Calculated properties

[hybrid DFT (HSE06)] interstitial O near the interface of amorphous Al2O3 on amorphous InGaZn4O7, 0.1 Å into the amorphous Al2O3 from interface 1, bonded to 2 O at charge +2, bonded to 2 Al + 3 Zn at charge -2 (remark: one site in one model; the glass itself may hold the carrier; not converged with the cell's size; this method missed its lab check): thermodynamic transition level ε(+2/0) relative to the valence band maximum of amorphous InGaZn4O7 = 0.67 eV, trap level (+2/0) below EC of a-InGaZn4O7 = 1.80 eV, thermodynamic transition level ε(+2/0) relative to the valence band maximum of amorphous Al2O3 = 0.53 eV, trap level (+2/0) below EC of a-Al2O3 = 4.90 eV